r2SCAN meta-GGA predicts that interstitial Fe at the Frank partial of vacancy type in Si (Fd-3m) (Burgers vector 1/3⟨111⟩, line along ⟨110⟩, fault plane (111), core structure: 5/7 ring, with every atom fourfold, one defect per 15.4 Å of line) (remark: this method missed its lab check) has a binding energy to the dislocation (positive = attractive) at a Fermi level 0.15 eV above the VBM of 0.59 eV and a binding energy to the dislocation (positive = attractive) at a Fermi level 0.54 eV above the VBM of 0.59 eV. r2SCAN meta-GGA predicts that Li on W's site in amorphous Ni55W45 (mean over sites) (remark: a learned potential made the glass) has a Bader partial charge of lithium of 0.83 e, a volume enclosed by the zero-flux surfaces around Li of 2.9 Å^3, a Li magnetic moment of 0 μB and a distance from Li to its nearest neighbor of 2.39 angstrom. HSE06 hybrid DFT gives a F_Se center in orthorhombic diantimony triselenide (at the 4c position, 3 × Sb at ⟨d⟩ = 2.87 Å) a nearest-neighbour distance dNN of F (neighbour: Sb), charge +1 of 1.99 angstrom, a fluorine displacement from the lattice site in the +1 charge state of 0.68 angstrom, a nearest-neighbour distance dNN of F (neighbour: Sb), charge -1 of 1.98 angstrom and a fluorine displacement from the lattice site in the -1 charge state of 1.16 angstrom. PBEsol on HSE06 geometries gives Be on Ga's site next to O on As's site in zinc-blende GaAs (F-43m) (charge -1, spin 1/2, about Cs symmetry, nucleus: Ga with 4 As at 2.44 to 2.46 Å, 4.06 Å from the atom with the most spin) (remark: this charge is never the stable one) a net spin within the atom's Voronoi cell of 0.024 electrons. r2SCAN meta-GGA gives InAs (F-43m) with Pb replacing 3.12% of the In atoms (5.6×10²⁰ cm⁻³) (neutral dopants in a periodic supercell, lattice constants fixed at the undoped r2SCAN+rVV10 values, without SOC) (remark: not checked against measurements; the doped cell's gap is inverted; its carriers are neither clearly free nor bound) a calculated bandgap shift upon doping, measured between the host-like band edges of -0.132 eV. r2SCAN+rVV10 predicts that the reaction CBr4(g) → CBr3* + Br* (dissociative adsorption; CBr3 goes to the In atom and Br to the As atom) at two bonded surface atoms (bare In and bare As) on clean (110) face of InAs (1.57 nm² slab cell) has a change in zero-point energy on adsorption, before reaction of 0.00 eV. r2SCAN meta-GGA predicts that an O atom (bonded to 1 In and 2 Ga; 2.82 Å from the defect) at interstitial H (charge -1; as a hydroxyl; nearest metals Ga at 2.5 Å, Ga at 2.5 Å, Ga at 2.5 Å, Ga at 2.6 Å and In at 2.8 Å) in non-crystalline In-Ga oxide of metal composition In:Ga = 1:2 (remark: not checked against measurements; a learned potential made the glass; metals trap two of the electrons, and in HSE06 such forms are almost never as stable as charge +1; includes a lasting rearrangement of the glass; without the cell's charged background, about 0.2 eV higher per unit of positive charge; with the core hole its sign may differ) has an initial-state O 1s binding energy relative to the average for oxygen in the defect-free film of -0.51 eV and an initial-state O 1s core-level binding energy shift relative to the same atom in the defect-free structure of 0.12 eV. r2SCAN+rVV10 on r2SCAN geometries predicts that iron interstitial in amorphous Si₃N₄ (ground-state site in each structural model, averaged over models) (remark: not checked against measurements; a learned potential made the glass; the guest binds to a flaw of the glass in some cells; charge or spin leaves the guest in some cells; an electronic state is unsure) has a (+/0) CTL above the VBM of 1.51 eV and an acceptor ionization energy (0/−) of 2.21 eV. DFT (PBEsol) predicts that the band of the S-H stretch of SH bonded to Ge (one mode per cell) at the reacting site after the step H2S(g) → SH* + H* (at two bonded surface atoms (bare Ge and bare Ge)) on Ge(110) slab with H atoms on the remaining surface sites (lateral cell size 1.4 nm²) (remark: not checked against measurements; the product may have lower forms) has an absolute IR intensity A per cell (E-field perpendicular to the surface) of 1.4 km/mol. r2SCAN+rVV10//rev-vdW-DF2 predicts that TiI₄(g) + 2 SiHCl₃(g) + 4 H₂(g) → TiSi₂(s) + 6 HCl(g) + 4 HI(g) (remark: this method missed its lab check, putting depositions too far uphill) has a ZPE-uncorrected reaction energy (electronic energies only) of 7.81 eV, a Gibbs reaction energy at 200 °C, all gases at 1 bar each of 5.67 eV, a Gibbs reaction energy at 300 °C, all gases at 1 bar each of 5.25 eV and a Gibbs reaction energy at 400 °C, all gases at 1 bar each of 4.84 eV. HSE06 hybrid DFT predicts that the Mg_Si-B_C associate in 4H-carborundum (4H polytype, charge -2, spin 1/2, on the quasi-cubic site of C and the quasi-cubic site of Si, about C3v symmetry, nucleus: Si with 1 B at 1.89 Å and 3 C at 1.89 to 1.92 Å, 1.89 Å from the atom with the most spin, mean of 3 alike) (remark: the isotropic part lacks core polarization) has a Fermi-contact hyperfine coupling a for silicon-29 of 29.2 MHz and an anisotropic ²⁹Si hyperfine constant b (A∥ = a + 2b) of 1.49 MHz. optB88-vdW on rev-vdW-DF2 geometries gives an ordered monolayer of the thiol C11H24OS (R-SH → RS* + ½ H2, R = 11-hydroxyundecyl) on pristine (111) facet of Ir (4.49 molecules/nm², 2 per cell) (remark: not checked against measurements; noisy by about 0.05 eV) a Φ_bare of 5.77 eV. r2SCAN meta-GGA predicts that interstitial hydrogen close to the interface between HfO₂ and GaAs(110) (6.2 Å into the GaAs from interface 2, the lower (110) face of GaAs against HfO2, bonded to 1 As + 1 Ga at charge +1, bonded to 1 Ga at charge -1) (remark: one site in one model; one charge is only metastable; its depth differs with its charge; the same calculation in HSE06 missed its lab check) has a +1/0 trap level above the GaAs valence band edge of 0.98 eV. LAK ΔSCF on r2SCAN geometries gives an In atom (with a share of the trapped electrons; neighbours O at 2.13, 2.14, 2.24 and 2.35 Å; nearest metal In at 2.79 Å; 2.84 Å from the defect) at interstitial H (charge -1; as a hydroxyl; nearest metals Ga at 2.6 Å, In at 2.7 Å, In at 2.9 Å, In at 2.9 Å and Ga at 2.9 Å) in non-crystalline In-Ga oxide of metal composition In:Ga = 1:1 (remark: not checked against measurements; a learned potential made the glass; metals trap two of the electrons, and in HSE06 such forms are almost never as stable as charge +1; without the cell's charged background, about 0.2 eV higher per unit of positive charge) an In 3d binding energy relative to the average for indium in the defect-free film of -0.26 eV. r2SCAN+rVV10 predicts that antipolar orthorhombic (Pbca) HfO2 with N on 3.12% of the anion sites and F on 3.12% of the anion sites (Hf₃₂O₆₀N₂F₂ supercell, zero stress) has a V per cation of 33.05 Å^3. HSE06 ΔSCF on r2SCAN+rVV10 geometries predicts that a surface Al atom (bonded to 3 N, and to N of the adsorbate; 1.9 Å below the adsorbate-free surface's top heavy atom) beside intact adsorbed aniline on (0001) surface of AlN with three fluorine atoms for every four outermost aluminum atoms (adsorbed at an areal density of 1.00/nm²) (remark: its lab check passed, but had no case like this; the slab has an unscreened polarization field; the slab's own field lowers the top's lines by roughly 0.55 eV against the substrate's; a bond of the surface opens) has an Al 2p3/2 BE shift from the substrate signal of 0.06 eV.